Calculated properties

[DFT-HSE06] In2AlN2Sb (P3m1) (remark: doubtful): N(E) within ~0.4 eV of E_F = 0.119 states/eV per atom